Crystal & Symmetry & Case & Theory & Result \\
\hline
H-type La$_2$Si$_2$O$_7$ & P$\bar{1}$ & neutral vacancy on the silicon sublattice (site 1 of 4), vs. pure elements, 44 atoms/cell & GGA-PBEsol & E$_f$ 11.2 eV \\
Ca$_6$RuO$_8$ & I4/mmm & neutral interstitial hydrogen, 30-atom simulation cell & BEEF-vdW & cell spin magnetic moment 3 μ_B; maximum site-projected spin moment 1.338 μ_B \\